DFT results

InGaO3 in R3c, (11-20) surface, 7.9 Å film; PBEsol; average nearest-neighbor distance 1.939 Å; height difference between the highest and lowest nuclei in the film 6.949 Å; min. internuclear distance 1.855 Å
AgAl₅(100) surface in C2/m, 7.1 Å film; PBE; average nearest-neighbor distance 2.846 Å; height difference between the highest and lowest nuclei in the film 4.846 Å; min. internuclear distance 2.843 Å
MoSSe in P3m1, 2D form, 1 layer; PBE+D3(BJ); average nearest-neighbor distance 2.447 Å; thickness d from the bottommost to the topmost atom 3.245 Å; unit-cell parameter a 3.215 Å
monoclinic InSe in C2/m, 2D form, 3 layers; PBE+D3(BJ); average nearest-neighbor distance 2.683 Å; thickness d from the bottommost to the topmost atom 12.31 Å; avg. interlayer spacing 4.519 Å